DFT results

At the DFT (r2SCAN) level, electron self-trapping in AlN (remark: no self-trapped carrier was found) shows an energy gain upon self-trapping of 0.00 eV.
According to DFT (r2SCAN), a single manganese impurity atom in BaIrP (#198) (remark: it replaces Ir) has an enthalpy of dissolution per solute atom at saturation of 1.19 eV, a misfit volume ΔV of 4.6 Å³ per solute atom and an impurity moment μ_imp of 3.6 μB.
According to DFT (r2SCAN), a pair made of indium at the hafnium position and carbon at the oxygen position (InHf–CO) in m-HfO2 has a lowest energy found at a separation of 4.6 Å relative to the nearest-neighbor pair (charge state -3) of 0.10 eV and a lowest energy found at a separation of 4.92 Å relative to the nearest-neighbor pair (charge state -3) of 0.08 eV.
At the hybrid DFT (HSE06) level, the (10-1) surface plane of NaGaH3BP2O10 (#15) (a half-occupied layer of O termination above P, HO, O, a half-occupied layer of O and O, from the bulk band edges) shows an ionization potential (IP) of 11.27 eV.
According to r2SCAN+rVV10 with HSE06 band edges, vanadium at the molybdenum position in 2H-MoS2 (#194) has a charge-state transition level (0/−1) referenced to the VBM of 0.09 eV.
According to r2SCAN with HSE06 band edges, a missing bismuth atom (VBi) in Bi2MgO6 (#136) (remark: further charges may be stable) has a charge-state transition level (+3/+2) referenced to the VBM of 0.00 eV and a charge-state transition level (+3/+2) under the CBM of 1.04 eV.
At the DFT (r2SCAN) level, the (11-21) surface plane of Gd2Zn6Ge3 (#189) (Zn termination above Ge) shows an E_vac − EF of 4.43 eV.
At the DFT (r2SCAN) level, C on O's site next to Nb on Zr's site in monoclinic ZrO2 (P21/c) shows a charge-state transition level (+3/−1) referenced to the VBM of 1.93 eV and a charge-state transition level (−1/−2) referenced to the VBM of 4.13 eV.
According to r2SCAN+U, β-NiC2O4 has an E above hull of 88 meV atom⁻¹ and a ρ_calc of 3.54 g/cm3.
According to r2SCAN+rVV10 with HSE06 band edges, lanthanum at the barium position (LaBa) in CaAl2Si2-type BaCd2As2 has a charge-state transition level (+1/0) referenced to the VBM of 0.98 eV and a charge-state transition level (+1/0) under the CBM of 0.01 eV.
At the DFT (r2SCAN) level, a neutral missing germanium atom (VGe) in Nd2CdGe2 (#127) (Ge-rich limit) shows an unrelaxed defect formation energy of 2.08 eV.
At the DFT (r2SCAN) level, the (101) surface plane of Li5La5Si4N12 (#117) (LaN2 (out of LiLaSiN2) termination above LiN, from the bulk band edges) shows an EA of 0.78 eV.
According to r2SCAN with HSE06 band edges, an oxygen interstitial (O_i) in Ag2CdO4 (#88) (in equilibrium with the competing phases the host would decompose into) has a formation energy with the Fermi level at midgap of 1.88 eV.
According to r2SCAN with HSE06 band edges, oxygen at the antimony position (OSb) in Y3Au3Sb4 (#220) (growth conditions most conducive to defect formation) (remark: further charges may be stable) has a formation energy with the Fermi level at midgap of 3.73 eV.
At the r2SCAN+rVV10 level, the (01-12) surface plane of BaPb2(CO3)2F2 (#166) (F termination above PbO and C) shows an ESS − EV (filled surface states) of 0.24 eV, a depth of empty surface states below the conduction band minimum of 0.41 eV and a mean in-plane tensile surface stress of 0.5 N/m.
At the DFT (r2SCAN) level, a neutral missing chromium atom (VCr) in β-HgCrO4 (Cr-rich limit) shows an energy of formation of 9.51 eV.
According to r2SCAN+rVV10 with HSE06 band edges, an arsenic interstitial (As_i) in chalcopyrite In0.5Al0.5As (remark: further charges may be stable) has a charge-state transition level (+3/+1) referenced to the VBM of 0.05 eV, a charge-state transition level (+3/+1) under the CBM of 1.59 eV, a charge-state transition level (0/−1) referenced to the VBM of 1.06 eV and a charge-state transition level (0/−1) under the CBM of 0.58 eV.
At the r2SCAN+rVV10 with HSE06 band edges level, a missing sulfur atom (VS) in RbNaS (#129) (growth conditions most conducive to defect formation) (remark: further charges may be stable) shows a ΔEf(q = +2) with the Fermi energy at the VBM of -2.82 eV, a ΔEf(q = +1) with the Fermi energy at the VBM of -1.65 eV and a ΔEf(q = 0) with the Fermi energy at the VBM of 0.85 eV.
According to r2SCAN with HSE06 band edges, a tin-on-copper antisite defect (SnCu) in stannite Cu2CdSnSe4 (remark: further charges may be stable) has a charge-state transition level (+3/+2) referenced to the VBM of 0.17 eV, a charge-state transition level (+3/+2) under the CBM of 0.44 eV, a charge-state transition level (+2/+1) referenced to the VBM of 0.34 eV, a charge-state transition level (+2/+1) under the CBM of 0.27 eV, a charge-state transition level (+1/0) referenced to the VBM of 0.60 eV and a charge-state transition level (+1/0) under the CBM of 0.00 eV.
At the r2SCAN+U level, the (010) surface plane of DyMn2O5 (#55) (Dy termination above 2 O, from the bulk band edges) (remark: 4f levels left out) shows an ionization potential (IP) of 4.56 eV.
At the hybrid DFT (HSE06) level, the (010) surface plane of beta-Li3TiF6 (3 Li termination above Li6F12, from the bulk band edges) shows an EA of 1.74 eV.
At the DFT (r2SCAN) level, the (100) surface of Sr2P2S6 (P21/c) (ending in S over S and Sr) shows a depth of empty surface states below the conduction band minimum of 0.11 eV and a mean in-plane tensile surface stress of -0.1 N/m.
At the DFT (r2SCAN) level, a pair made of oxygen at the nitrogen position and germanium at the silicon position (ON–GeSi) in β-Si3N4 shows a metastable charge-state transition level (+1/0) referenced to the VBM of 2.53 eV and a metastable charge-state transition level (0/−1) referenced to the VBM of 2.04 eV.
At the r2SCAN with HSE06 band edges level, tin at the bismuth position (SnBi) in rooseveltite (BiAsO4) shows a PL FWHM (300 K, electron capture, initial charge 0) of 0.67 eV.
At the r2SCAN with HSE06 band edges level, In on Cd's site in Cd2SnSiP4 (I-4) (site 2a at 0 0 0) shows a charge-state transition level (+1/0) referenced to the VBM of 1.94 eV and a charge-state transition level (+1/0) under the CBM of 0.01 eV.
According to r2SCAN+rVV10 with HSE06 band edges, interstitial Li in PtS2 (R-3m) has a zero-phonon line for hole capture in charge state 0 of 1.36 eV, a lattice relaxation energy for hole capture by the 0 charge state of 0.15 eV, a mean energy of the phonons coupled to hole capture by a centre of charge 0 of 40 meV, a lower bound to the Huang-Rhys S factor for hole capture at a centre in charge state 0 of 3.8, a classical hole capture barrier from the configuration coordinate diagram (initial charge 0) of 2.41 eV and a peak photon energy emitted if hole capture by the 0 charge state is radiative of 1.21 eV.
According to DFT (r2SCAN), the (10-1) surface plane of Sr3Si4P6 (#11) (SrSi termination above 2 P) has a surface energy per unit area of 0.69 J m-2.
According to DFT (r2SCAN), the (101) surface of HfTaSn (I4/mmm) (ending in half a plane of Ta over Sn) has an E_vac − EF of 4.39 eV.
According to r2SCAN with HSE06 band edges, iron at the indium position (FeIn) in In2S3 (#141) (16h position, fractional coordinates 0, 0.02, 0.67) has a number of unpaired spins in charge state +3 of 2 and a number of unpaired spins in charge state 0 of 5.
At the r2SCAN+U level, the (100) surface plane of TiVF6 (#225) (F termination above TiVF4) shows a sphere-integrated magnetisation of the outermost vanadium atoms of 2.12 μB.
At the DFT (r2SCAN) level, the (001) surface plane of ErZn2 (#74) (2 Zn termination above Er) shows a mean in-plane tensile surface stress of 0.2 N/m.
At the r2SCAN with HSE06 band edges level, a rubidium interstitial (Rb_i) in RbLiMoO4 (#9) (growth conditions most conducive to defect formation) (remark: further charges may be stable) shows a ΔEf(q = +1) with the Fermi energy at the VBM of -3.65 eV.